First-principles data

| Compound | Symmetry | Case | Functional | Remark | Result |
|---|---|---|---|---|---|
| Ba₂CaRuO₆ | I4/m, tetragonal | - | mBEEF | not the ground state | density of electronic states g(E) within roughly 0.2 eV on either side of the Fermi level 0.514 states/eV per atom; spin polarisation of the electronic states near the Fermi level 100 %; maximum atom-resolved spin moment 1.395 μ_B |
| IrIn₂ | C2/m, monoclinic | +3% biaxial strain in the (001) plane | DFT (PBEsol) | - | density of electronic states g(E) within roughly 0.2 eV on either side of the Fermi level 0.487 states/eV per atom; average of the two in-plane principal stresses (tension taken as positive) 3.049 GPa |
| ZnSnTe₂ | R3̄m, rhombohedral | - | LDA+SOC | - | density of electronic states g(E) within roughly 0.2 eV on either side of the Fermi level 0.228 states/eV per atom |
| MnP-type palladium monosilicide | Pnma, orthorhombic | -1.2% uniaxial strain along [001] | HSE06 hybrid DFT | - | density of electronic states g(E) within roughly 0.2 eV on either side of the Fermi level 0.192 states/eV per atom; energy relative to the unstrained structure 0.769 meV per atom; σ (uniaxial, tension positive) -1.544 GPa |